rev-vdW-DF2 gives star-C4 adsorbed on Si-terminated NiSi2(111) (star-C4: three bare carbon atoms around a fourth) (remark: the surface itself rearranges) a shortest bond from adsorbate C to surface Si of 1.83 Å, a shortest bond from adsorbate C to surface Ni of 2.01 Å and a longest C-C bond length within the adsorbate of 1.46 Å.
r2SCAN+rVV10 predicts that the removal of one surface atom as AlBr3(g) on initially bare AlN(10-10), after replacing 1.1 N per nm² by 3 Br each (0.93 nm² cell) (remark: not checked against measurements; an upper bound) has a removal energy (at the easiest site found, with any ligands taken from the surface) of 7.22 eV.